First-principles data

Ce(H₂PO₄)₂(H₂O)₆⁺ (aq), square antiprismatic, doublet, ligand bound by 2 phosphoryl O, protonated at phosphoryl O ×4; ligand, in any protonation state: phosphate | B3LYP-D4/C-PCM with no outer waters | shortest Ce–O(phosphoryl) bond length: 2.416 angstrom | longest Ce–O(phosphoryl) distance: 2.445 angstrom | d_min(Ce–OH2): 2.581 angstrom | maximum Ce–O(water) bond length: 2.616 angstrom
Ce(H₂P₂O₇)(H₂O)₇⁺ (aq), capped square antiprismatic, doublet, ligand bound by 2 phosphoryl O, protonated at phosphoryl O ×2; ligand, in any protonation state: pyrophosphate | B3LYP-D4/C-PCM with no outer waters | shortest Ce–O(phosphoryl) bond length: 2.473 angstrom | longest Ce–O(phosphoryl) distance: 2.520 angstrom | d_min(Ce–OH2): 2.612 angstrom | maximum Ce–O(water) bond length: 2.664 angstrom